{"formula": "HfO2", "sg": "Pca21", "case": "Ti on Hf's site next to a vacancy of O, charge -2, spin 1, on the O site with 4 Hf at a mean 2.18 Å, about C1 symmetry, nucleus: O with 2 Hf at 2.04 Å and 1 Ti at 2.19 Å, 2.19 Å from the atom with the most spin", "xc": "DD-PBE0 on HSE06 geometries", "remark": "the electron may be partly the host's own", "isotropic hyperfine parameter a for ¹⁷O [MHz]": 2.51, "uniaxial hyperfine constant b of the oxygen-17 nucleus (A∥ = a + 2b) [MHz]": 0.35, "atomic spin population (Voronoi partitioning) [electrons]": 0.028}
{"formula": "α-cristobalite SiO2(101) surface with 4.9 single silanol groups per nm²", "case": "C atom (in CH4Al; bonded to 3 H and Al) of the adsorbed product of the step O-AlMe(OiPr)* → O-AlHMe* + Me2C=O (earlier: AlMe2(OiPr) monomer binds at O-H and loses Me as CH4), coverage 0.61 × 10¹⁴ cm⁻²", "xc": "HSE06 ΔSCF on r2SCAN+rVV10 geometries", "remark": "its lab check passed, but had no case like this; the product may have lower forms", "C 1s core ionization energy (relative to the vacuum level of the surface with no adsorbate, calibrated using one experimental peak) [eV]": 288.97}